{"compound": "rhombohedral W7Co6", "space_group": "R-3m, #166", "method": "r2SCAN", "lattice constant a [Å]": 4.769, "lattice constant c [Å]": 25.74, "density [g/cm³]": 16.12, "mean distance to the nearest neighbour [Å]": 2.473, "shortest distance between two atoms [Å]": 2.337}